Simulation summary

Crystal & Theory & Remark & Result \\
\hline
HfO$_2$ with an Os$_3$Hf overlayer & r²SCAN with HSE06 band edges & a learned potential made the glass; doubtful & Schottky barrier height for holes 3.88 eV \\
Al$_2$O$_3$ with a CoZr overlayer & r²SCAN with HSE06 band edges & a learned potential made the glass; doubtful & Schottky barrier height for holes 4.71 eV \\
amorphous Al0.5Sc0.5O1.29N0.14 on 4H-SiC & r²SCAN with hybrid band edges & a learned potential made the glass & valence band offset E$_v$(semiconductor) − E$_v$(insulator) 1.58 eV \\
HfO$_2$ with a Pt$_3$Mg overlayer & r²SCAN with HSE06 band edges & a learned potential made the glass; doubtful & Schottky barrier height for holes 3.33 eV \\
ZrO$_2$ with a Mg$_3$Ru overlayer & r²SCAN with HSE06 band edges & a learned potential made the glass; doubtful & Schottky barrier height for holes 4.38 eV \\
ZrO$_2$ with a Nb$_3$Zr overlayer & r²SCAN with HSE06 band edges & a learned potential made the glass; doubtful & Schottky barrier height for holes 4.14 eV \\
In(001)/Bi$_2$Te$_3$ monolayer & r²SCAN+rVV10 with HSE06 band edges & this method failed a lab check: a barrier's change between two contacts, against spectra & Schottky barrier height for holes 1.43 eV \\
ZrO$_2$ with a ScTi overlayer & r²SCAN with HSE06 band edges & a learned potential made the glass; doubtful & Schottky barrier height for holes 4.25 eV \\
Ge$_{0.9}$Zr$_{0.1}$O$_2$/GaN & r²SCAN with hybrid band edges & a learned potential made the glass & valence band offset E$_v$(semiconductor) − E$_v$(insulator) 1.99 eV \\
ScO$_{0.91}$N$_{0.39}$/4H-SiC & r²SCAN with hybrid band edges & a learned potential made the glass & valence band offset E$_v$(semiconductor) − E$_v$(insulator) 1.08 eV \\
SiO$_2$ with a W overlayer & r²SCAN with HSE06 band edges & a learned potential made the glass; doubtful & Schottky barrier height for holes 5.00 eV \\
Ga3Al on amorphous Al2O3 & r²SCAN with HSE06 band edges & a learned potential made the glass; doubtful & Schottky barrier height for holes 4.51 eV \\